TiS2 in P-3m1, -1.2% uniaxial strain along [1-100] / GFN1-xTB (tight binding) (remark: doubtful: it relaxed to a cell whose proportions differ from the given one's by over 8%) / lowest optical phonon at the zone centre (negative if imaginary): 231.4 cm⁻¹
monoclinic SnCdZn4O6 (tin cadmium zinc oxide) in Cm, No. 8 / SevenNet-l3i5 (machine-learned potential) / lowest optical phonon at the zone centre (negative if imaginary): 46.08 cm⁻¹
cubic NiSnC (nickel tin carbide) in F-43m, No. 216 / MACE-MPA-0 (machine-learned potential) / lowest optical phonon at the zone centre (negative if imaginary): 129.8 cm⁻¹
orthorhombic N2 O1 Ti2 in Cmc2_1, No. 36 / DFT-PBE / lowest optical phonon at the zone centre (negative if imaginary): 114.0 cm⁻¹
orthorhombic RuCoPtSi6 (ruthenium cobalt platinum silicide) in Imm2, No. 44 / PET-OMat-S (machine-learned potential) (remark: doubtful: it relaxed to a cell whose proportions differ from the given one's by over 8%) / lowest optical phonon at the zone centre (negative if imaginary): 82.91 cm⁻¹
trigonal As1 In3 N1 P1 in P3m1, No. 156 / PET-OMat-S (machine-learned potential) / lowest optical phonon at the zone centre (negative if imaginary): 40.78 cm⁻¹
hcp Ti, (0001) plane strained biaxially by +1.6% / DFT (LDA) / lowest optical phonon at the zone centre (negative if imaginary): 123.9 cm⁻¹
rhombohedral Bi1 S2 Sb3 Te4 in R3m, No. 160 / PBE+D3(BJ) / lowest optical phonon at the zone centre (negative if imaginary): 20.54 cm⁻¹
cubic Mg2Sn / PBE+D3 / lowest optical phonon at the zone centre (negative if imaginary): 191.5 cm⁻¹
tetragonal intermetallic RhCd2 in P4/mmm, No. 123, under biaxial strain of +1.6% in the (001) plane, other dimensions fixed / WC / lowest optical phonon at the zone centre (negative if imaginary): 83.12 cm⁻¹
cubic F1 N1 Zr1 in F-43m, No. 216 / DFT-PBEsol / lowest optical phonon at the zone centre (negative if imaginary): 255.6 cm⁻¹ / mean electronic relative permittivity: 6.824 / long-wavelength refractive index (mean over directions): 2.612 / birefringence (extraordinary less ordinary index): 0.000
hexagonal WGe (tungsten germanide) in P-6m2, No. 187 / DFT-PBEsol / lowest optical phonon at the zone centre (negative if imaginary): 219.8 cm⁻¹
ZrTiO4 in I-4m2, -0.5% uniaxial strain along [110] / DFT-PBEsol / lowest optical phonon at the zone centre (negative if imaginary): -130.2 cm⁻¹
rhombohedral Al1 Ga1 P1 Sb1 in R3m, No. 160 / DFT (r2SCAN) / lowest optical phonon at the zone centre (negative if imaginary): 77.12 cm⁻¹
orthorhombic intermetallic TaNbBi2 in Imm2, No. 44 / DFT (LDA) / lowest optical phonon at the zone centre (negative if imaginary): 83.36 cm⁻¹
orthorhombic C1 Si1 Ta2 in Pmm2, No. 25 / PET-MAD-S 1.6 (machine-learned potential) / lowest optical phonon at the zone centre (negative if imaginary): 109.7 cm⁻¹
tetragonal intermetallic IrRhAl2 in P4/mmm, No. 123 / DFT-PBEsol / lowest optical phonon at the zone centre (negative if imaginary): 124.9 cm⁻¹
trigonal Se2 Sn3 Te1 in P-3m1, No. 164 / DFT-PBEsol / lowest optical phonon at the zone centre (negative if imaginary): 35.90 cm⁻¹
rhombohedral intermetallic MnFeCo3Ni3 in R-3m, No. 166 / SevenNet-0 (machine-learned potential) / lowest optical phonon at the zone centre (negative if imaginary): 111.5 cm⁻¹
tetragonal HfZrO4 (hafnium zirconium oxide) in P-4m2, No. 115, under biaxial strain of +3% in the (100) plane, other dimensions fixed / DFT (r2SCAN) / lowest optical phonon at the zone centre (negative if imaginary): -80.30 cm⁻¹ / mean electronic relative permittivity: 4.839 / long-wavelength refractive index (mean over directions): 2.200
SrCaTi2O6 in I-42m / DFT (r2SCAN) / lowest optical phonon at the zone centre (negative if imaginary): -91.63 cm⁻¹ / mean electronic relative permittivity: 5.652 / long-wavelength refractive index (mean over directions): 2.377 / birefringence (extraordinary less ordinary index): 0.012
trigonal ScGaAl2N4 (scandium gallium aluminum nitride) in P3m1, No. 156 / PET-OMat-S (machine-learned potential) / lowest optical phonon at the zone centre (negative if imaginary): 115.4 cm⁻¹
rhombohedral Cd1 Se1 Te1 Zn1 in R3m, No. 160, (10-10) plane strained biaxially by -3.6% / Stillinger-Weber (force field) / lowest optical phonon at the zone centre (negative if imaginary): 68.13 cm⁻¹
CuAu-ordered InGaSb2 in P-4m2, No. 115, -2.4% [100] uniaxial strain / DFT-PBE / lowest optical phonon at the zone centre (negative if imaginary): 39.92 cm⁻¹